We ran r2SCAN+U+rVV10 on CrInBr<sub>7</sub> (P-1) and found that its ρ is 4.54 g/cm³ and its energy relative to competing phases is 15 meV atom⁻¹. When MoMnAl2Ge2 (C2) (double counting: fixed, bands: pbesol, kelvin: 600) is calculated with PBEsol+DMFT at 600 K with a fixed double counting, paramagnetic, the DMFT bandgap E<sub>g</sub> in the PM phase is 0.0 eV, the mass renormalisation factor within DMFT is 2.33, the DMFT electronic specific heat coefficient per formula unit is 39.5 mJ/(mol K²), the largest dynamically screened local magnetic moment along a single axis in the paramagnetic phase (DMFT) is 1.35 Bohr magnetons and the largest unscreened (instantaneous) local moment along one axis within DMFT is 2.34 Bohr magnetons. When Fe<sub>8</sub>Mg<sub>7</sub>LiGe<sub>8</sub> (P4mm) is calculated with r2SCAN, the average volume per atom is 15.9 Å3/atom. When SnSrO (P2<sub>1</sub>/m) is calculated with r2SCAN, the ρ is 5.12 g/cm³, the energy relative to competing phases is 62 meV atom⁻¹, the atomization energy per atom is 4.55 eV/atom and the electronic DOS g(E<sub>F</sub>) is 0.03 per eV per atom.